Simulation summary

1. ordered WTe2.5Se0.5 (P1): r²SCAN (remark: doubtful: it includes the strain energy of another functional's geometry) ΔE_mix vs. Cmcm WTe3 and Cmcm WSe3 15.59 meV per atom